DFT results

According to r2SCAN meta-GGA, FeTe2 [Pa-3] has a mean net atomic charge of Fe from Bader analysis of 0.69 e and a mean net atomic charge of Te from Bader analysis of -0.35 e.
According to r2SCAN meta-GGA, monoclinic AuAg₈Pd₂ [#12] has an electric field gradient (EFG) V_zz at palladium nuclei of 1.17 ×10²¹ V/m², a Pd-site field-gradient asymmetry parameter of 0.11, an absolute value of the nuclear quadrupole coupling constant of palladium of 18.7 MHz and a highest-frequency Pd NQR line of 5.61 MHz.
According to r2SCAN meta-GGA, monoclinic IrEu₂CaO₆ [#14] has a Eu 5d electron count per atom (filled states) of 1.0, a band center ε_5d − E_F of occupied Eu states of -4.09 eV, a Eu 4f electron count per atom (filled states) of 6.5, a band center ε_4f − E_F of occupied Eu states of -0.73 eV, an Ir 5d electron count per atom (filled states) of 6.4 and a band center ε_5d − E_F of occupied Ir states of -4.36 eV.
At the r2SCAN meta-GGA level, tetragonal NbKRb₂OF₅ [#107] shows an E_hull of 27 meV/atom, an atomization energy per atom of 4.66 eV per atom and a volumetric mass density of 3.67 g/cc.
According to r2SCAN meta-GGA, orthorhombic CrAsTe [#29] has a Cr–As nearest-neighbor distance of 2.56 Å and an As–Te nearest-neighbor distance of 2.62 Å.
At the r2SCAN meta-GGA level, V2Rh3In [P4/mmm] shows a reflectance (λ = 450 nm) of 60 %, a reflectance (λ = 550 nm) of 58 %, a reflectance (λ = 633 nm) of 60 % and a reflectance (λ = 650 nm) of 60 %.
At the r2SCAN meta-GGA level, Ra2AcIrO6 [C2/m] shows a J_s of 0.14 T and a spin polarization at the Fermi level of -100 %.
According to r2SCAN meta-GGA, trigonal Ga₃Ag₂ [#164] has a ρλ along the worst axis of 9.90 ×10⁻¹⁶ Ω m².
According to r2SCAN meta-GGA, tetragonal Zr₅BN₄ [#87] has an absolute value of the nuclear quadrupole coupling constant of nitrogen of 0.240 MHz and a highest-frequency N NQR line of 0.198 MHz.
According to r2SCAN+U, monoclinic NpRb₄I₇ [#12] has a mean net atomic charge of Rb from Bader analysis of 0.85 e, a mean net atomic charge of Np from Bader analysis of 1.84 e and a mean net atomic charge of I from Bader analysis of -0.75 e.
At the r2SCAN meta-GGA level, rhombohedral In₄YNaS₈ [#160] shows an average volume per atom of 24.2 Å^3/atom.
According to r2SCAN shifted to the HSE06 gap, trigonal SnAl₅Ac₃O₁₄ [#150] has a refractive index in the long-wavelength limit of 1.79, a clamped-ion dielectric permittivity ε(∞) of 3.22, an optical constant n at 589 nm of 1.81, a long-wavelength refractive-index anisotropy of 0.012, a double refraction for 589 nm light of 0.014 and a reciprocal dispersive power of 56.
According to r2SCAN meta-GGA, cubic PtRhFeMg [#216] has a formation energy of -0.49 eV per atom.
At the r2SCAN meta-GGA level, rhombohedral YSrS₂ [#166] shows a L* value of 49, a CIELAB red-green coordinate a* of 43, a b* of 40 and a chroma C* of 59.
According to r2SCAN+U, monoclinic VZnO₃ [#15] has a mean net atomic charge of Zn from Bader analysis of 1.36 e, a mean net atomic charge of V from Bader analysis of 2.21 e and a mean net atomic charge of O from Bader analysis of -1.19 e.
According to r2SCAN meta-GGA, orthorhombic Ga₄RhZr [#63] has a Zr 4d electron count per atom (filled states) of 3.0, a band center ε_4d − E_F of occupied Zr states of -2.42 eV, a Rh 4d electron count per atom (filled states) of 8.4, a band center ε_4d − E_F of occupied Rh states of -3.17 eV, a Ga 4s electron count per atom (filled states) of 1.0 and a band center ε_4s − E_F of occupied Ga states of -6.93 eV.